Crystal, System, Functional, Remark, Initial-state part of ΔEB(Ga 2p) w.r.t. the mean EB of interior sites in amorphous InGaZnO4 with the defect absent [eV], "Total minus initial-state Ga 2p BE shift, both measured from the mean line inside the amorphous InGaZnO4 with the defect absent [eV]"
amorphous InGaZnO4 capped with amorphous Al2O3, Ga atom (bonded to 3 O at 1.78 to 1.89 Å and 1 N at 1.96 Å; bonded to the added N; 4.2 Å into the amorphous InGaZnO4 from the interface) at an O vacancy with added N (charge +4; spin moment 1 μB; 3.4 Å into the amorphous InGaZnO4 from the interface) in a stack, PBEsol ΔSCF on HSE06 geometries, atoms' shifts narrowly missed their lab check; one small model of the interface; includes a wider rearrangement of the stack; an unsure alignment; atoms move off their sites; the defect has rebonded away from its first site, 0.84, -0.16